First-principles data

1. Gd2O2(SO4) in C2/c, no. 15, (310) face, against: SiC: band alignment (HSE06, as a correction to r2SCAN) conduction-band discontinuity ΔEC relative to cubic SiC at the HSE06 level 3.40 eV, HSE06 hole injection barrier from cubic SiC 1.32 eV, lower of the HSE06 electron and hole injection barriers from cubic SiC at the lowest-energy surface 1.32 eV
2. CaGaTaO5 in C2/c, (001) surface, against: SiC: band alignment (HSE06, as a correction to r2SCAN) (remark: about 0.8 eV less on a face of like energy) conduction-band discontinuity ΔEC relative to cubic SiC at the HSE06 level 1.97 eV
3. (100)-oriented Ca2LaGa3HfSi2O14 surface in C2, no. 5, against: SiC: band alignment (HSE06, as a correction to r2SCAN) conduction-band discontinuity ΔEC relative to cubic SiC at the HSE06 level 1.90 eV, HSE06 hole injection barrier from cubic SiC 1.74 eV, lower of the HSE06 electron and hole injection barriers from cubic SiC at the lowest-energy surface 1.74 eV
4. (100)-oriented SrSO4 surface in P21/c, no. 14, against: SiC: band alignment (HSE06, as a correction to r2SCAN) conduction-band discontinuity ΔEC relative to cubic SiC at the HSE06 level 3.70 eV, HSE06 hole injection barrier from cubic SiC 2.09 eV, lower of the HSE06 electron and hole injection barriers from cubic SiC at the lowest-energy surface 2.09 eV
5. (011)-oriented GdBO3 surface in Pnma, no. 62, against: SiC: band alignment (HSE06, as a correction to r2SCAN) (remark: about 1.0 eV less on a face of like energy; the crystal distorts in a learned potential) conduction-band discontinuity ΔEC relative to cubic SiC at the HSE06 level 4.12 eV
6. (010)-oriented ScHfTaO6 surface in Pbcn, no. 60, against: SiC: band alignment (HSE06, as a correction to r2SCAN) (remark: from the mean of two faces 0.5 eV apart; about 0.9 eV less on a face of like energy) conduction-band discontinuity ΔEC relative to cubic SiC at the HSE06 level 2.03 eV
7. YSc3O6 in P21/m, (30-1) surface: band alignment (HSE06, as a correction to r2SCAN) conduction-band discontinuity ΔEC relative to cubic SiC at the HSE06 level 1.22 eV, HSE06 hole injection barrier from cubic SiC 0.82 eV, lower of the HSE06 electron and hole injection barriers from cubic SiC at the lowest-energy surface 0.82 eV
8. (001)-oriented double perovskite Ca2GaTaO6 surface, against: SiC: band alignment (HSE06, as a correction to r2SCAN) (remark: from the mean of two faces 2.0 eV apart; about 1.8 eV less on a face of like energy) conduction-band discontinuity ΔEC relative to cubic SiC at the HSE06 level 3.75 eV
9. (001)-oriented double perovskite Ca2AlTaO6 surface, against: SiC: band alignment (HSE06, as a correction to r2SCAN) (remark: from the mean of two faces 1.8 eV apart; about 2.0 eV less on a face of like energy) conduction-band discontinuity ΔEC relative to cubic SiC at the HSE06 level 3.75 eV
10. (112)-oriented orthorhombic GdAlO3 surface, against: SiC: band alignment (HSE06, as a correction to r2SCAN) (remark: about 0.3 eV more on a face of like energy) conduction-band discontinuity ΔEC relative to cubic SiC at the HSE06 level 3.25 eV